DFT results

Co-site Fe (Fe$_{Co}$) (4-fold site) in hexagonal AsCo$_6$MgP$_3$ (space group P$\bar{6}$m2) (1 of 18 replaced) was studied in r²SCAN, where its spin polarization around the Fermi energy equals -2.24 % and its maximum atom-resolved spin moment equals 0.964 Bohr magnetons. Within r²SCAN, the (010) facet of orthorhombic FeNi$_5$ (space group Cmmm) (d$_{slab}$ = 15.6 Å) (remark: doubtful) is found to have a spin polarization around the Fermi energy of -57.97 %. Within GGA-PBEsol, the (100) facet of tetragonal Ge$_2$Ir$_2$Pr (space group P4/nmm) (d$_{slab}$ = 4.2 Å) is found to have a spin polarization around the Fermi energy of 68.31 % and a maximum atom-resolved spin moment of 1.812 Bohr magnetons. orthorhombic CoFe$_4$ (space group Fmmm) was studied in r²SCAN, where its spin polarization around the Fermi energy equals -48.93 % and its maximum atom-resolved spin moment equals 2.803 Bohr magnetons. Within vdW-DF, a two-dimensional structure of rhombohedral Li2IrCl6 (space group R-3) (1 ML) (remark: doubtful: the smearing may have much effect on the result) is found to have a spin polarization around the Fermi energy of -66.55 % and a maximum atom-resolved spin moment of 0.484 Bohr magnetons. Within r²SCAN, an ultrathin sheet of GdTe$_3$ (gadolinium tritelluride) (remark: doubtful) is found to have a spin polarization around the Fermi energy of 2.14 %. The (100) facet of orthorhombic CaMn$_2$NP (space group Cmcm) (d$_{slab}$ = 7.1 Å) was studied in BEEF-vdW (remark: doubtful), where its spin polarization around the Fermi energy equals 2.79 %. Within HSE, the (11-20) surface of CoCu2Al3 (space group P3m1) (6.8 Å film) (remark: doubtful) is found to have a spin polarization around the Fermi energy of 11.85 %.